| Compound | Space group | Case | Theory | Remark | Result |
|---|---|---|---|---|---|
| W-Mo-Co compound W2MoCo3 | Pmm2, no. 25 | (110)-oriented surface, 6.4 Å thick | LDA | - | near-Fermi-level density of states (DOS, window half-width ≈ 0.2 eV) 1.310 states/eV per atom |
| In4Se3S | Pmm2 | - | r²SCAN+D3(BJ) | - | unit-cell edge length a 3.985 Å; b-axis length 16.77 Å; cell length c 6.900 Å |
| Nb-Ir compound NbIr | P4/mmm, no. 123 | point defect Lu_Nb, 1 out of 16 | r²SCAN+SOC | - | near-Fermi-level density of states (DOS, window half-width ≈ 0.4 eV) 0.811 states/eV per atom |
| Pd-Ag compound PdAg | P-6m2, no. 187 | - | TM | - | near-Fermi-level density of states (DOS, window half-width ≈ 0.4 eV) 0.505 states/eV per atom |
| scandium telluride Sc2Te3 | Immm, no. 71 | (010)-oriented surface, 11.5 Å thick | HSE06 | - | calculated band gap 1.29 eV |
| La2Ni3Zn5 | P-4m2 | neutral Ni interstitial, 30-atom cell | HSE06 | - | near-Fermi-level density of states (DOS, window half-width ≈ 0.4 eV) 0.414 states/eV per atom |
| Ca-Ga compound CaGa4 | I4/mmm, no. 139 | (100)-oriented surface, 6.5 Å thick | LDA | - | near-Fermi-level density of states (DOS, window half-width ≈ 0.2 eV) 0.580 states/eV per atom |
| lanthanum chromium nitride La3Cr2N6 | I4/mmm, no. 139 | (101)-oriented surface, 3.7 Å thick | PBEsol | - | E_vac − E_F 3.07 eV |
| chromium gallium germanide Cr6GaGe | Pm-3, no. 200 | point defect Zn_Ga, 1 out of 4 | r²SCAN+SOC | - | near-Fermi-level density of states (DOS, window half-width ≈ 0.4 eV) 0.689 states/eV per atom |
| In2SbBi | I-42d | neutral In vacancy, 32-atom cell, from the pure elements | HSE06 | doubtful: it includes the strain energy of another functional's geometry | ΔE_f 2.64 eV |
| Co-Pt-Ni compound Co3PtNi2 | - | thin film exposing the (001) face, roughly 10 Å in thickness, outermost Co sites occupied by Ru | HISS | - | calculated band gap 0.00 eV |
| ZrBrCl | R3m, no. 160 | 2D sheet, thickness of 4 layers | rVV10 | doubtful | E_vac − E_F 4.37 eV |